DFT results

At the r2SCAN+rVV10 level, I41md TaAs(001) on P-1 HfZrO4(101) [baddeleyite (-101)] shows a closest atomic contact across the interface of 1.99 angstrom and an interface dipole barrier of 1.40 eV.